DFT results

When V_O with 2 added H near the a-Al₂O₃/a-In₃GaZn₂O₈ interface (2.6 Å into the amorphous In3GaZn2O8 from interface 1) is calculated with hybrid DFT (HSE06) (remark: one site in one model; a metastable level; the glass itself may hold the carrier; the passivant doesn't stay bonded at the defect; includes a wider rearrangement of the stack; this method missed its lab check), the +3/+2 CTL referenced to the VBM of amorphous In₃GaZn₂O₈ is 1.63 eV.